{"formula": "F/AlN(0001) at θ = 0.75 F per surface Al", "case": "surface Al atom (bonded to 3 N; 2.1 Å below the adsorbate-free surface's top heavy atom) beside reacted GaMe3 (split into C2H6Ga (on Al and F) and CH3 (on Al)), surface concentration Γ = 1.00 nm⁻²", "xc": "r2SCAN on r2SCAN+rVV10 geometries", "remark": "the slab has an unscreened polarization field; other products may be lower", "Al Bader charge (ground state) [e]": 2.37, "Q_Bader of Al (final state, incl. core-hole charge) [e]": 2.58}
{"formula": "clean (0001) face of Al2O3 in the alpha phase", "case": "surface Al atom (bonded to 3 O and H; 0.3 Å above the adsorbate-free surface's top heavy atom) beside intact adsorbed BH3, surface concentration Γ = 0.73 nm⁻²", "xc": "r2SCAN on r2SCAN+rVV10 geometries", "Al Bader charge (ground state) [e]": 2.45, "Q_Bader of Al (final state, incl. core-hole charge) [e]": 2.86}
{"formula": "zinc-blende AlAs", "sg": "F-43m, no. 216", "case": "Be_Al-Vac_As complex, charge +2, atom: Al with 3 As at 2.39 Å, 3.0 Å from the defect", "xc": "DFT (r2SCAN)", "net Bader charge on Al in the ground state [e]": 1.89, "change in Al Bader charge relative to the perfect crystal [e]": -0.10}
{"formula": "bare (10-10)-oriented β-Si3N4 surface", "case": "Al atom (in AlCl; bonded to Cl, and to 3 N of the surface) of reacted AlCl3 (split into AlCl (on N) and 2 × Cl (on Si)), surface concentration Γ = 0.76 nm⁻²", "xc": "r2SCAN on r2SCAN+rVV10 geometries", "remark": "other products may be lower", "Al Bader charge (ground state) [e]": 2.39, "Q_Bader of Al (final state, incl. core-hole charge) [e]": 2.63, "number of electrons gained by the adsorbate on core-hole formation from Bader analysis, which overestimates the charge transfer": 0.48}
{"formula": "clean CoSi2(111) surface with Si–Co–Si trilayer termination", "case": "Al atom (bonded to 3 N, and to Co of the surface) of intact adsorbed Al(NMe2)3, surface concentration Γ = 0.91 nm⁻²", "xc": "r2SCAN on r2SCAN+rVV10 geometries", "Al Bader charge (ground state) [e]": 2.27, "Q_Bader of Al (final state, incl. core-hole charge) [e]": 1.84, "number of electrons gained by the adsorbate on core-hole formation from Bader analysis, which overestimates the charge transfer": 1.21}
{"formula": "clean Al(111)", "case": "surface Al atom (bonded to 9 Al, and to C of the adsorbate; 0.2 Å above the adsorbate-free surface's top heavy atom; one of 2 alike) beside intact adsorbed CF2, surface concentration Γ = 0.91 nm⁻²", "xc": "r2SCAN on r2SCAN+rVV10 geometries", "remark": "at best metastable, as a reacted form is lower", "Al Bader charge (ground state) [e]": 0.73, "Q_Bader of Al (final state, incl. core-hole charge) [e]": -0.59}